First-principles data

When hole-type charge carriers in triclinic PtSi3As2 [P1] is calculated with r2SCAN + SOC (remark: The undoped crystal's own electrons and holes change the coefficient by 10 μV/K or more up to 10¹⁸ per cm³ at 600 K and up to 10¹⁹ at 900 K, and the second set's often at heavier doping and lower temperature too. Those values, of which some even have their sign reversed, hang on the gap, and on giving electrons and holes the same relaxation time. r2SCAN usually makes a gap too narrow. HSE06 gives these bands a gap of 0.76 eV), the peak τ-scaled power factor σS²/τ at 300 K is 14 ×10¹⁰ W/(m K² s), the peak τ-scaled power factor σS²/τ at 600 K is 35 ×10¹⁰ W/(m K² s) and the peak τ-scaled power factor σS²/τ at 900 K is 53 ×10¹⁰ W/(m K² s).
When orthorhombic LaNiGe2 [Cmcm] is calculated with DFT-r2SCAN, the ħω_p is 4.3 eV, the RMS Fermi speed is 0.55 ×10⁶ m/s, the electronic density of states N(E_F) for both spin directions is 0.45 per eV per atom, the λ_ep is 0.40, the transport electron-phonon coupling constant is 0.41 and the phonon energy at which the cumulative transport electron-phonon coupling reaches half its total is 15 meV.